Computed values

Compound, System, Method, "d(Si-N) of the new bond, product [angstrom]", "d(H-N) of the new bond, product [angstrom]"
β-Si3N4(0001) with 6.0 NH2 and 6.0 NH per nm², "reaction N-SiH3* + NH3 → N-SiH2(NH2)* + H2 (co-reactant's ligand exchange; following N-H* + SiH3(NiPr2) → N-SiH3* + HNiPr2; the grafted Si is bonded to one NH of the surface), 1.50 nm² cell", r²SCAN+rVV10, 1.73, 1.01